formula, space group, functional, result
GaInNi4Zr2, "P-3m1, #164", r²SCAN, K_0 156 GPa
SnPd4Te5, "C2/m, #12", r²SCAN+rVV10, density of states at the Fermi level 0.44 per eV per atom
Ga2Ni2Y3, "Pbcm, #57", r²SCAN, Ga 4p orbital occupancy per atom 2.6; E_F-referenced center of mass of the occupied Ga 4p partial DOS -2.24 eV
ReV4, "R-3m, #166", r²SCAN, V 3d orbital occupancy per atom 4.0; E_F-referenced center of mass of the occupied V 3d partial DOS -1.53 eV; Re 5d orbital occupancy per atom 6.1; E_F-referenced center of mass of the occupied Re 5d partial DOS -2.68 eV
GaRhNiNb, "I-4m2, #119", r²SCAN, average net Bader charge per Nb atom 1.24 e; average net Bader charge per Ni atom -0.32 e; average net Bader charge per Rh atom -1.01 e; average net Bader charge per Ga atom 0.09 e
Y6GeSb2Se3, "C2/m, #12", r²SCAN+rVV10, "ħω_p (intraband, unscreened) 3.89 eV; smallest principal Drude plasma energy ħω_p 3.76 eV; position of the lowest plasmon resonance 1.13 eV; width Δ(ħω) of the transparency band above the plasmon 0.00 eV; solar-weighted absorptance of an optically thick sample 62 %; visible light transmittance of a 10 nm film 47 %"
Y2Rh4Sn3, Cmce, r²SCAN, first-neighbor distance r(Rh–Sn) 2.62 Å; first-neighbor distance r(Y–Rh) 2.89 Å
Sr2VO4, P21/c, r²SCAN+U, ⟨V_Bader⟩(Sr) 16.8 Å3; ⟨V_Bader⟩(V) 8.5 Å3; ⟨V_Bader⟩(O) 16.0 Å3